Computed values

Within r2SCAN+rVV10, Tl₄HgI₆ (tetrathallium mercury hexaiodide) (space group P4/mnc, No. 128) is found to have a G of 10.3 GPa, an E of 26.3 GPa, a transverse contraction ratio of 0.28, a crystal density of 7.32 g cm⁻³, a bulk modulus (K) of 19.8 GPa and a universal elastic anisotropy index of 0.34.